Computed values

| crystal | space group | functional | remark | enthalpy of mixing ΔH_mix from the P21/m end members LiSbS2 and LiSbSe2 [meV atom⁻¹] |
|---|---|---|---|---|
| LiSbSeS | Pm | DFT (PBE) | doubtful: the cell and its end members may not have kept one structure | 9.276 |
| monoclinic Li2 S1 Sb2 Se3 | No. 6 | PET-OMat-S (machine-learned potential) | doubtful: the cell and its end members may not have kept one structure | 11.39 |
| monoclinic Li2 S3 Sb2 Se1 | No. 6 | DFT (PBE) | doubtful: the cell and its end members may not have kept one structure | 7.191 |